Computed values

TaGe2Sb (R3m, rhombohedral); DFT-PBEsol; a-axis length 3.673 angstrom; lattice parameter c 20.72 angstrom; density 9.219 g/cm³; average nearest-neighbor distance 2.637 angstrom; shortest interatomic distance d_min 2.547 angstrom
sellaite (MgF2), neutral Mg vacancy, Mg-rich environment, 24 atoms per supercell; PBEsol+D3(BJ) (remark: doubtful: it includes the strain energy of another functional's geometry); E_form 13.18 eV
MgCdSe2 (I-42d, tetragonal); PBE0; theoretical maximum gap around the Fermi energy 3.304 eV; theoretical E_LUMO − E_HOMO 3.304 eV
NaSrP (10-10) (P-62m, hexagonal), thickness t = 20.0 Å; DFT-PBE; ionization energy 2.69 eV